Formula & Space group & Functional & Result \\
\hline
Sr$_{5}$Ag$_{2}$Au intermetallic & I4/mcm & r²SCAN & mean Sr Bader volume 25.6 Å3; mean Ag Bader volume 42.7 Å3; mean Au Bader volume 58.9 Å3 \\
CsPbTaO$_{4}$ (cesium lead tantalum oxide) & P2$_{1}$/m & r2SCAN+rVV10 & mean Cs Bader volume 34.2 Å3; mean Pb Bader volume 26.0 Å3; mean Ta Bader volume 11.8 Å3; mean O Bader volume 18.2 Å3 \\